| Compound | Symmetry | Case | Method | Result |
|---|---|---|---|---|
| tetragonal GdTi$_7$C$_8$ | P4/mmm | well-separated dopants | DFT (PBEsol) | density of states within about 0.4 eV of the Fermi level 0.214 states/eV per atom; spin polarisation near the Fermi level 0.74 %; net spin moment of the cell 13.56 μB; largest spin moment on one atom 6.678 μB; interaction energy of the pair (negative for attraction) 0.007 eV |
| ScSe$_2$ | - | substitutional zirconium on the scandium site in a sheet, site fraction 1/12 | r2SCAN meta-GGA | electron affinity 5.0 eV |
| monoclinic Co$_2$AsO$_4$Cl | P2$_1$/m | substitutional molybdenum on the arsenic site, site fraction 1/4 | r2SCAN meta-GGA | lattice constant a 4.960 Å; lattice constant b 6.671 Å; lattice constant c 6.872 Å; mean distance from the doped site to its 4 nearest neighbours 1.801 Å; change in volume per atom 2.126 % |
| (10$\bar{1}$0)-oriented trigonal PdPtSb$_2$ surface | P$\bar{3}$m1 | 7.1 Å thin film | HSE06 hybrid DFT | work function 4.7 eV |
| MnPtCuAl | F-43m | (110) surface, 10.6 Å film | DFT-LDA | net magnetic moment 0.9 μB/atom |
| Na2ScO6I | R-3 | - | r2SCAN meta-GGA | lattice constant a 5.480 Å; lattice constant c 13.44 Å |
| (100)-oriented tetragonal NiCu$_3$ surface | I4/mmm | 8.9 Å thin film | HSE06 hybrid DFT | work function 4.5 eV |
| hexagonal KPb$_2$C$_2$O$_6$F | P6$_3$/mmc | nanosheet, 2-layer stack | rVV10 | cleavage energy 0.7 J/m2 |